| Crystal | Symmetry | Case | Theory | Remark | Result |
|---|---|---|---|---|---|
| ordered Hf0.5Zr0.5O2 | Pc, #7 | V_Hf center, total spin moment of 0 μB in the -2 charge state and 1 μB in the -3 charge state, with a metastable structure in the -3 charge state | DFT (r2SCAN) | one charge is never the lowest (negative U); one vibration describes it poorly; the host also self-traps holes; from an extrapolated curve; such barriers missed their lab check, and real ones can be far lower | classical capture barrier from the configuration-coordinate curves (hole capture at charge -3) 0.24 eV |
| near-interface W_Ga plus H in an a-HfO2/a-InGaZnO4 stack | - | 6.1 Å from interface 1 on the amorphous InGaZnO4 side | hybrid DFT (HSE06) | one site in one model; one charge is only metastable; the glass itself may hold the carrier; includes a wider rearrangement of the stack; an unsure charge correction; not checked against measurements | transition level above valence band of amorphous InGaZnO4 (+4/+3) 3.40 eV; transition level above valence band of amorphous InGaZnO4 (+4/+2) 3.31 eV; transition level above valence band of amorphous InGaZnO4 (+3/+2) 3.21 eV |
| InGaZnO4 with an amorphous structure | - | In atom (bonded to 5 O; 3.89 Å from the defect) at an O vacancy with one H 2.2 Å away (charge -1; as H on metal; the missing O was bonded to 1 In, 1 Ga and 1 Zn; the metals nearest to the vacant site are In at 1.6 Å, Ga at 1.7 Å, Zn at 2.5 Å, Zn at 2.7 Å and Ga at 3.7 Å) | LAK on r2SCAN geometries | such values missed their lab check, which had only other elements; a learned potential made the glass; metals trap two of the electrons, and in HSE06 such forms are almost never as stable as charge +1 | quadrupole coupling C_Q of ¹¹⁵In -160 MHz |
| β-Si3N4(0001) with 6.0 NH2/nm² and 6.0 NH/nm² | - | band of the Si-N stretch of NH bonded to Hf and Si (one mode per cell) at the reacting site after the step N-H* + Hf(NEtMe)4 → N-Hf(NEtMe)3* + HNEtMe, 1.5 nm² surface cell | r2SCAN+rVV10 | not checked against measurements; the product may have lower forms | infrared intensity (per cell, field normal to the surface) 73 km/mol |
| TaN (tantalum nitride) | P-62m, #189 | cleavage fracture on (10-10) planes, ε phase, cleaved between planes 1.50 Å apart, mixed Ta/N termination on one face and Ta termination on the other | PBEsol on rescaled r2SCAN geometries | not checked against measurements; may be of another magnetic state; may depend on the slab's thickness | relaxed work of separation (both faces together, in the 1×1 cell) 6.68 J/m² |
| NbN (niobium nitride) | Fm-3m, #225 | under uniaxial strain perpendicular to (110), in-plane lattice parameters fixed | DFT (r2SCAN) | in r2SCAN the structure is unstable, or nearly so, even before it's strained | distance between the Nb-N neighbours that the load stretches most (at 33% tensile strain) 2.595 Å; distance between the Nb-N neighbours that the load stretches most (at 36% tensile strain) 2.633 Å; distance between the Nb-N neighbours that the load stretches most (at 39% tensile strain) 2.671 Å; distance between the Nb-N neighbours that the load stretches most (at 42% tensile strain) 2.709 Å; distance between the Nb-N neighbours that the load stretches most (at 45% tensile strain) 2.747 Å; distance between the Nb-N neighbours that the load stretches most (at 48% tensile strain) 2.786 Å |
| a free-standing (111) film of 6 cation layers cut from polar orthorhombic (Pca21) HfO2 | - | polar axis c, with 1 × (OH⁻ added on the positive face and H⁺ added on the negative face), doped with 2 Y for Hf and 1 O vacancy per 45 Å² cell, dopants in the middle layers | r2SCAN+rVV10 | not checked against measurements | solution energy (taking up bixbyite Y2O3 and giving off monoclinic HfO2) 0.386 eV per Y |
| Ti2AlN | P63/mmc, #194 | lithium diffusion by exchange with a vacancy, substitutional on the Al site, paired with V_Al | optB86b-vdW on r2SCAN geometries | the same calculation in r2SCAN missed its lab check | activation energy of diffusion at a fixed vacancy concentration 0.84 eV |
| SrTiO3/SrZrO3 superlattice (perovskite structure, (001) orientation) | - | period of 3 and 1 cation planes, no applied stress, Pc, pseudocubic lattice vectors with a ≤ b | DFT (LDA) | the same calculation in PBEsol on the r2SCAN+rVV10 structure missed its lab check; its symmetry isn't settled | optical permittivity along a 5.73; optical permittivity along b 5.73; optical permittivity along c 5.78 |
| reaction TiCp2* → Ti(cyclo[CCHCHCHCH])(Cp)* + H* on Si/Ti-terminated Ti5Si3(0001) | - | - | harmonic transition-state theory on RPBE//rev-vdW-DF2 | the program warned about an electronic state; an adsorbate's ring lies on the surface, and has nearly left its metal | log10 of the backward rate constant in s⁻¹ (300 °C, per site at unit coverages) -4.5 |
| cubic Y2O3 | Ia-3 | N on O's site next to Si on Y's site, charge +3, spin 1/2, on the Y site with 6 O at a mean 2.28 Å, about C1 symmetry, nucleus: Y with 6 O at 2.18 to 2.47 Å, 3.37 Å from the atom with the most spin | DD-PBE0 on HSE06 geometries | the isotropic part lacks core polarization | isotropic ⁸⁹Y hyperfine coupling a -5.88 MHz; axial ⁸⁹Y hyperfine coupling b (A∥ = a + 2b) -0.85 MHz |
| amorphous Ga-Zn mixed oxide with a molar Ga-to-Zn ratio of 1:1 | - | O atom (bonded to 2 Ga and 1 Zn; 3.37 Å from the defect) at interstitial H (charge +1; as a hydroxyl; nearest metals Zn at 2.3 Å, Ga at 2.6 Å, Ga at 2.6 Å, Zn at 2.6 Å and Zn at 2.7 Å) | LAK on r2SCAN geometries | such values missed their lab check; a learned potential made the glass | quadrupole coupling C_Q of ¹⁷O 4.13 MHz |
| Si-Si bond cleavage in SiH2(SiH3)-SiH3 (a cluster model of silicon) by HF in aqueous solution | - | associative alternative to the lowest reaction path identified, at 1 M etchant with 4 more explicit waters | LC-ωPBE-D3(BJ)/SMD//B3LYP-D4 | this method missed its lab check | Gibbs energy barrier at 25 °C (largest rise from the reactants or any minimum reached first) 123.9 kJ/mol |
| amorphous indium gallium zinc oxide (In:Ga:Zn = 4:2:3 in atomic ratio) with interstitial fluorine | - | - | HSE06 (relaxed in HSE06) | a learned potential made the glass; not checked against measurements; a lower hop is often missed; one hop doesn't show how mobile it is | standard deviation over sites of the lowest single-hop barrier (charge -1, F moves to another place) 0.59 eV |
| clean NiO(100) slab | - | reaction NiCl2(NH3)* + 2 H* (on O) → Ni vacancy holding 2 H + NiCl2(NH3)(g) at a top Ni atom (originally bonded to 5 O), 1.38 nm² supercell | RPBE//r2SCAN+rVV10 | not checked against measurements | desorption energy of the etch product 0.89 eV |
| added Zr atom in a-ZrB2 | - | largest-void insertion with ionic relaxation, mean of the per-site values | DFT (r2SCAN) | a learned potential made the glass | Bader charge of Zr (at rest) 1.20 e; Bader volume of Zr (at rest) 14.3 Å³; magnetic moment of Zr (at rest) 0 μB; distance from Zr to its nearest atom (at rest) 2.30 Å |